Calculated properties

Q: What does RPBE give for the (110) L21 YPd$_2$In surface (remark: on (110), with the saddle 2.66 eV below the gas)?
A: The barrier to splitting gaseous O2 in RPBE is 0.00 eV.

Task: estimate the RPBE result for the (0001) surface of TcIr3 (P63/mmc) (remark: on (0001), nearest to Tc).
Answer: barrier to splitting gaseous O2 in RPBE 0.01 eV

Q: What does RPBE give for the (114) Au3 In1 Pd4 surface (I4/mmm) (remark: on (114), next to In and Pd)?
A: The barrier to splitting gaseous O2 in RPBE is 0.83 eV and the transition-state energy for splitting O2 in RPBE is 0.83 eV.

Task: estimate the RPBE result for the (0001) B1 La1 Pt1 Rh3 surface (P6/mmm) (remark: on the LaPt2 side of (0001), with the saddle 1.93 eV below the gas).
Answer: barrier to splitting gaseous O2 in RPBE 0.00 eV

Task: estimate the RPBE result for the (01$\bar{1}$1) Al3 Pt2 surface (P$\bar{3}$m1) (remark: on (01−11)).
Answer: barrier to splitting gaseous O2 in RPBE 0.00 eV

Q: What does RPBE give for the (011) Ag6 Nd1 Zn6 surface (Immm) (remark: on the Zn side of (011))?
A: The barrier to splitting gaseous O2 in RPBE is 0.00 eV.

Q: What does the study of a molecule's splitting in DFT (RPBE, on a path from the gas that only a learned potential relaxed) give for the (11-20) surface of Er2Pd3In (P-3m1) (remark: on (11−20))?
A: The barrier to splitting gaseous O2 in RPBE is 0.00 eV.

Q: What does RPBE give for the (010) surface of Pd3B (Pnma) (remark: on (010), nearest to B and Pd)?
A: The barrier to splitting gaseous O2 in RPBE is 0.52 eV.